DFT results

zinc-blende InP [F-43m], Se on P's site next to a vacancy of P, charge +1, spin 1/2, about C1 symmetry, nucleus: P with 4 In at 2.55 to 2.56 Å, 2.56 Å from the atom with the most spin | HSE06 (remark: this charge is never the stable one; the isotropic part lacks core polarization) | isotropic ³¹P hyperfine coupling a: 105 MHz | axial ³¹P hyperfine coupling b (A∥ = a + 2b): 15.8 MHz